DFT results

VKAsI6 (P312, No. 149) by r²SCAN+U+rVV10 shifted to the HSE06 gap => theoretical blueshift of the absorption onset from the bandgap 0.10 eV, direct-transition absorption onset at α = 10 × 10⁴ cm⁻¹ 2.80 eV, direct contribution to the absorption coefficient at 589 nm 0.00 per μm, theoretical maximum power conversion efficiency of a 0.5 μm thick solar cell from direct absorption 9.7 %
SnZn2Pd4Hf (P4/mmm, No. 123) by r2SCAN => L* (CIELAB colour) 72, color coordinate a* 0.00, colour coordinate b* 0.00, CIELAB chroma 1
MgBiS2Cl (C2/m, No. 12) by r2SCAN => volume per atom 23.1 Å^3/atom
SrLaMnWO6 (I-4) by r²SCAN+U => W 5d electron count per atom (filled states) 3.3, mean energy of the filled tungsten 5d states measured from the valence band edge -5.48 eV, O 2p electron count per atom (filled states) 5.0, mean energy of the filled oxygen 2p states measured from the valence band edge -4.54 eV
ZrCe2Se5 (Pnma, No. 62) by r2SCAN => volume per atom 24.9 Å^3/atom
Y6SiAs2Te3 (C2/m, No. 12) by r²SCAN+rVV10 => mean Bader effective charge Q_B of Y 1.73 e, mean Bader effective charge Q_B of Si -2.20 e, mean Bader effective charge Q_B of As -1.96 e, mean Bader effective charge Q_B of Te -1.43 e
TiGaSr2S5 (Cmc21, No. 36) by r2SCAN => linear pressure coefficient of E_g -18.0 meV/GPa, theoretical ∂E_g/∂(ln V) 0.94 eV, theoretical hydrostatic deformation potential of the lowest direct gap (dE/d ln V) 0.93 eV, d ln μ/d ln V of the magnetic moment μ 0.18, hydrostatic bulk modulus 52.1 GPa
PtY4Te2Se (P2/m, No. 10) by r²SCAN+rVV10 => interband imaginary permittivity ε″ at 0.5 eV 40, interband imaginary permittivity ε″ at 0.75 eV 26, interband imaginary permittivity ε″ at 1 eV 12, interband imaginary permittivity ε″ at 1.25 eV 7.4, interband imaginary permittivity ε″ at 1.5 eV 5.1, interband imaginary permittivity ε″ at 2 eV 4.8
Sn2InAu2 (P21/m, No. 11) by r2SCAN => DOS(E_F) (with SOC) 0.40 per eV per atom
CdMgCs2As2 (P-4m2, No. 115) by r²SCAN+rVV10 => DOS effective mass m_d* of the conduction band 0.31 m_e, CB effective density of states at 300 K 4.4e+18 cm^-3, E_CB2 − E_CB1 0.48 eV, hole effective mass 0.61 m_e, hole density-of-states effective mass 1.8 m_e, effective density of states at the valence band edge at 300 K 5.9e+19 cm^-3
Hf2PdAl3 (P63/mmc) by r2SCAN => formation energy per atom -0.68 eV per atom
LaIClF (R3m, No. 160) by r²SCAN+rVV10 => volume per atom 27.5 Å^3/atom
Rh2YSb (P21/m, No. 11) by r2SCAN => mean atoms-in-molecules (AIM) basin volume for Y 14.4 Å³, mean atoms-in-molecules (AIM) basin volume for Rh 19.9 Å³, mean atoms-in-molecules (AIM) basin volume for Sb 21.5 Å³
In2PdMg3La3 (P-62m, No. 189) by r2SCAN => N_5d(E_F) of La in states/(eV·La atom) 1.34, N_4f(E_F) of La in states/(eV·La atom) 0.077, N_4d(E_F) of Pd in states/(eV·Pd atom) 0.11, N_5s(E_F) of In in states/(eV·In atom) 0.017, N_5p(E_F) of In in states/(eV·In atom) 0.85
CdZr2 (I4/mmm, No. 139) by r2SCAN => N_4d(E_F) of Zr in states/(eV·Zr atom) 1.02, N_4d(E_F) of Cd in states/(eV·Cd atom) 0.010
ZrNb2Mn3 (P4/mmm) by r2SCAN => L* (CIELAB colour) 76, color coordinate a* 2, colour coordinate b* 3, CIELAB chroma 4
Sc2Cu3RbS5 (Cmcm, No. 63) by r²SCAN + spin-orbit coupling => valence-band spin-splitting energy 0.00 meV, spin-splitting coefficient α_VB 0.00 eV Å, CB spin splitting 0.00 meV, conduction-band spin-splitting coefficient α 0.00 eV Å
alpha-SrBr2 by r²SCAN+rVV10 => energy spacing of the two uppermost valence bands 0.00 eV
GaBeCuSe3 (Cm, No. 8) by r2SCAN => bulk-to-shear modulus ratio 1.89, longitudinal sound velocity 4.87 km s⁻¹, transverse speed of sound 2.71 km s⁻¹, average sound velocity 3.02 km s⁻¹, Debye temperature T_D 330 K, minimum lattice thermal conductivity 0.77 W/(m·K)
Ca2MnWN4 (Pmn21) by r2SCAN => formation energy per atom -1.04 eV per atom
olivine-type MnMgGeO4 by r²SCAN+U => conduction-band effective mass 0.39 m_e
K2RbOBr (P4/mmm, No. 123) by r²SCAN+rVV10 => conduction-band effective mass 0.39 m_e
PdNa2H6 (Fm-3m, No. 225) by r2SCAN => E above hull 0.0 meV/atom, cohesive energy (E_coh) 2.50 eV per atom, mass density 2.74 g/cm3
Cs2UO2(P2O7) (Pmmn) by HSE06 => theoretical E_g (direct) 4.36 eV, theoretical SOC-corrected band gap 4.15 eV, theoretical minimum direct band gap with spin-orbit coupling 4.15 eV
PdTaTi2 (P4/mmm, No. 123) by r2SCAN => interband imaginary permittivity ε″ at 3 eV 14, interband imaginary permittivity ε″ at 5 eV 10
Co3Na5F14 (P21/c, No. 14) by r²SCAN+U => shear modulus 25.6 GPa, E-modulus 64.6 GPa, ν 0.26, mass density 3.41 g/cm3, hydrostatic bulk modulus 44.7 GPa, universal anisotropic index 0.25
Sr3Al2WO9 (P-3m1) by r2SCAN => volume per atom 11.4 Å^3/atom
PtPdB (Pmn21, No. 31) by r2SCAN => DOS(E_F) (with SOC) 0.23 per eV per atom
SnAu4Sr (F-43m, No. 216), 119Sn Mössbauer spectrum by r2SCAN => isomer shift at Sn nuclei (CaSnO3 or SnO2 standard) 2.54 mm/s, tin quadrupole splitting Δ 0.00 mm/s
Zn2Ni4Y (I4/mmm, No. 139) by r2SCAN => main component V_zz of the EFG tensor at Y -4.70 ×10²¹ V/m², quadrupole asymmetry parameter for yttrium 0.00, main component V_zz of the EFG tensor at Ni 3.35 ×10²¹ V/m², quadrupole asymmetry parameter for nickel 0.40, Ni NQCC (absolute value) 13.1 MHz, highest pure quadrupole resonance frequency of nickel 6.74 MHz
Sn4Ca2Sr (C2/c, No. 15) by r2SCAN => Sn 5s electron count per atom (filled states) 1.6, barycentre of the filled part of the Sn 5s band referenced to the Fermi energy -7.46 eV, Sn 5p electron count per atom (filled states) 3.3, barycentre of the filled part of the Sn 5p band referenced to the Fermi energy -2.50 eV
C12H14O6 (P21/c, No. 14) by r²SCAN+rVV10 => volume per atom 8.6 Å^3/atom